DFT results

LiCu2PSe4 (I-42m, tetragonal) by DFT-PBEsol => mean atomic volume 20.8 Å³ per atom
In2Al2As3Sb (R3m, rhombohedral) by GFN1-xTB (tight binding) => mean atomic volume 25.1 Å³ per atom
CdHg3ZnS5 (R3m, rhombohedral) by MS1 => mean atomic volume 24.8 Å³ per atom
MoWSi4 (Cmmm) by vdW-DF3-opt1 => mean atomic volume 13.5 Å³ per atom